Computed values

At the r2SCAN level, cubic Co-Al compound CoAl$_{12}$(001) (space group Im-3, cubic) (d$_{slab}$ = 3.7 Å) shows a mean distance to the nearest neighbour of 2.610 Å, a distance between the film's outermost nuclei of 2.787 Å and a shortest distance between two atoms of 2.541 Å.

At the PBEsol level, orthorhombic La-Ni-Sn compound La$_2$NiSn$_4$(010) (space group Amm2, orthorhombic) (d$_{slab}$ = 11.3 Å) shows a mean distance to the nearest neighbour of 2.780 Å, a distance between the film's outermost nuclei of 9.537 Å and a shortest distance between two atoms of 2.409 Å.

According to r2SCAN, the (110) surface of TiRuCoAl (space group F-43m) (4.2 Å film) has a mean distance to the nearest neighbour of 2.398 Å, a distance between the film's outermost nuclei of 2.181 Å and a shortest distance between two atoms of 2.347 Å.

At the r2SCAN level, tetragonal La-Y-Au compound LaYAu$_4$(101) (space group P4/mmm, tetragonal) (d$_{slab}$ = 10.4 Å) shows a mean distance to the nearest neighbour of 2.971 Å, a distance between the film's outermost nuclei of 9.025 Å and a shortest distance between two atoms of 2.884 Å.